Calculated properties

formula, symmetry, case, theory, result
FeCo2Si, No. 225, "Bi atom occupying a Fe lattice site, x_Bi = 12.5%", PBEsol+DMFT, highest long-lived on-site d-electron moment in the paramagnetic (PM) phase 2.495 μB; largest instantaneous d-shell moment m_inst 2.703 μB
TiCu4SiSe2Te4, No. 8, -, PBEsol+DMFT, highest long-lived on-site d-electron moment in the paramagnetic (PM) phase 0.069 μB; largest instantaneous d-shell moment m_inst 1.552 μB; quasiparticle mass enhancement factor m*/m_b 1.021
CoHgS2, No. 166, -, PBEsol+DMFT, highest long-lived on-site d-electron moment in the paramagnetic (PM) phase 0.133 μB; largest instantaneous d-shell moment m_inst 1.349 μB; quasiparticle mass enhancement factor m*/m_b 1.165
CrTiN (100) surface, No. 129, 7.3 Å thick film, PBEsol+DMFT, highest long-lived on-site d-electron moment in the paramagnetic (PM) phase 1.617 μB; largest instantaneous d-shell moment m_inst 2.595 μB; quasiparticle mass enhancement factor m*/m_b 2.054
Mn2Ge, No. 139, -, PBEsol+DMFT, highest long-lived on-site d-electron moment in the paramagnetic (PM) phase 3.400 μB; largest instantaneous d-shell moment m_inst 3.582 μB
Ti5In3, Cmmm, -, PBEsol+DMFT, highest long-lived on-site d-electron moment in the paramagnetic (PM) phase 0.493 μB; largest instantaneous d-shell moment m_inst 1.710 μB
fct PtCo, -, "Mn atom occupying a Pt lattice site, x_Mn = 12.5%", PBEsol+DMFT, highest long-lived on-site d-electron moment in the paramagnetic (PM) phase 3.610 μB; largest instantaneous d-shell moment m_inst 3.769 μB
Sr2NbO4, I4/mmm, -, PBEsol+DMFT, highest long-lived on-site d-electron moment in the paramagnetic (PM) phase 0.367 μB; largest instantaneous d-shell moment m_inst 1.493 μB; quasiparticle mass enhancement factor m*/m_b 1.384